{"compound": "(11-20) 2H-CoAgO2 surface", "system": "5.7-Å-thick slab", "method": "PET-MAD-S 1.6 (machine-learned potential)", "E_surf [J m⁻²]": 1.69}
{"compound": "MnZnO2", "space_group": "P1", "method": "HSE06", "computed maximum bandgap in the neighbourhood of the Fermi energy [eV]": 1.893, "computed energy of the lowest unoccupied state relative to the highest occupied state [eV]": 1.893, "largest local spin magnetic moment μ_spin [μ_B]": 4.014}
{"compound": "CdZnO2", "space_group": "P4/mmm", "method": "PBE", "density of electronic states g(E) within roughly 0.4 eV on either side of the Fermi level [states/eV per atom]": 0.039}
{"compound": "IrPtAl2", "space_group": "P4/mmm", "system": "(110) surface, 6.1 Å film", "method": "PBE", "WF [eV]": 4.89}
{"compound": "ordered W0.5Mo0.5Si2", "space_group": "C2/m, #12", "system": "neutral Mo-site vacancy (V_Mo), 36-atom host supercell", "method": "PBE", "density of electronic states g(E) within roughly 0.4 eV on either side of the Fermi level [states/eV per atom]": 0.134}
{"compound": "BaFI", "system": "two-dimensional (2D) nanosheet", "method": "PBE", "electron affinity [eV]": 2.20}
{"compound": "(110) zinc-blende Si0.5Ge0.5 surface", "system": "9.8-Å-thick slab passivated with hydrogen", "method": "PBEsol", "computed minimum direct band gap [eV]": 0.982}
{"compound": "(11-20) NiPtCo surface", "space_group": "P3m1, #156", "system": "5.2-Å-thick slab", "method": "PBEsol", "WF [eV]": 4.86}
{"compound": "Ni6CoMn", "space_group": "P4/mmm, #123", "system": "neutral Ni antisite on the Mn site (Ni_Mn), 32-atom host supercell, chemical potentials taken from the elemental phases", "method": "PBE", "ΔE_f [eV]": 0.50}
{"compound": "(110) thortveitite-type Sc2Si2O7 surface", "system": "15.2-Å-thick slab", "method": "WC", "electron affinity [eV]": 3.07}
{"compound": "SnHfSSe3", "space_group": "P3m1, #156", "system": "neutral Se-site vacancy (V_Se) (site 3 of 3), 24-atom host supercell", "method": "PBE", "remark": "doubtful: the moment doesn't fit the electron count, so bands are partly filled on this k-mesh", "cell spin magnetic moment [μ_B]": 1.448, "largest local spin magnetic moment μ_spin [μ_B]": 0.467}
{"compound": "Zn4RbAs3", "space_group": "P4/mmm, #123", "system": "neutral As antisite on the Zn site (As_Zn), 32-atom host supercell", "method": "PBEsol+D3(BJ)", "computed energy of the lowest unoccupied state relative to the highest occupied state [eV]": 0.000}